Calculated properties

H-precovered Si0.75Ge0.25(001)-(2×1), reaction site excepted, reaction Cl* + H* → HCl(g) (recombinative desorption) at the two atoms of one dimer (Si-Cl and Si-H), slab model with a 2.41 nm² lateral cell by RPBE//r2SCAN+rVV10 (remark: r2SCAN+rVV10 missed its lab check on barriers; no saddle was found; one random arrangement of the alloy) -> E_act 2.46 eV